r2SCAN+rVV10 gives polar orthorhombic (Pca21) ZrO2 with N on 3.12% of the anion sites and compensating vacancies on 1.56% of the O sites ((001) film at 0% biaxial strain, Zr32O61N2 cell) an ECN(Zr) of 6.7, an average bond length l_av of Zr of 2.146 angstrom, an ECN(O) of 3.4, an average bond length l_av of O of 2.146 angstrom, an ECN(N) of 3.8 and an average bond length l_av of N of 2.138 angstrom.

r2SCAN+rVV10 predicts that tetragonal (P42/nmc) ZrO2 with uncompensated vacancies on 1.56% of the O sites (clamped to the polar phase's (111) plane at 0% biaxial strain, in its own lowest orientation, Zr32O63 cell) has an ECN(Zr) of 6.5, an average bond length l_av of Zr of 2.154 angstrom, an ECN(O) of 3.3 and an average bond length l_av of O of 2.154 angstrom.

r2SCAN+rVV10 predicts that the polar o-phase of ZrO2 (Pca2₁) ((111) film, -3% epitaxial strain) has an ECN(Zr) of 6.7, an average bond length l_av of Zr of 2.124 angstrom, an ECN(O) of 3.4 and an average bond length l_av of O of 2.123 angstrom.

r2SCAN+rVV10 predicts that perovskite-phase BaZrO3 ((111)-oriented film under -2% biaxial strain, space group P-1) (remark: not checked against measurements; its symmetry isn't settled) has an effective co-ordination number of zirconium of 6, a largest zirconium shift from the ideal position of 0.00 angstrom and a largest oxygen shift from the ideal position of 0.17 angstrom.

r2SCAN+rVV10 gives Ruddlesden-Popper Ba2ZrO4 ((001) film at 0% biaxial strain, space group I4/mmm) (remark: not checked against measurements; functionals give different space groups) an effective co-ordination number of zirconium of 6, a largest zirconium shift from the ideal position of 0.00 angstrom and a largest oxygen shift from the ideal position of 0.04 angstrom.

r2SCAN+rVV10 gives antipolar o-ZrO2 (Pbca) with uncompensated V_O on 6.25% of O sites (no external stress, supercell composition Zr32O60) an ECN(Zr) of 6.3, an average bond length l_av of Zr of 2.142 angstrom, an ECN(O) of 3.4 and an average bond length l_av of O of 2.141 angstrom.

r2SCAN+rVV10 gives Zr-substituted anatase TiO2 (1 Zr on Ti sites per 8 formula units) ((001) layer biaxially strained by -2%, P1 space group) (remark: not checked against measurements) an effective co-ordination number of zirconium of 5.9, a largest zirconium shift from the ideal position of 0.00 angstrom and a largest oxygen shift from the ideal position of 0.20 angstrom.

r2SCAN+rVV10 gives tetragonal (P42/nmc) ZrO2 with uncompensated vacancies on 3.12% of the O sites (clamped to the polar phase's (111) plane at -2% biaxial strain, in its own lowest orientation, Zr32O62 cell) an ECN(Zr) of 6.4, an average bond length l_av of Zr of 2.146 angstrom, an ECN(O) of 3.3 and an average bond length l_av of O of 2.146 angstrom.